DFT results

HSE06 on r²SCAN geometries run on InGaZnO₄ with an amorphous structure, Zn atom (bonded to 5 O; 3.47 Å from the defect) at interstitial H (charge -1; as a hydroxyl; nearest metals Zn at 2.5 Å, Zn at 2.6 Å, In at 2.6 Å, In at 2.8 Å and Ga at 2.9 Å) (remark: such values missed their lab check; a learned potential made the glass; metals trap two of the electrons, and in HSE06 such forms are almost never as stable as charge +1; includes a lasting rearrangement of the glass) finished: C_Q (e²qQ/h) of ⁶⁷Zn = 18.3 MHz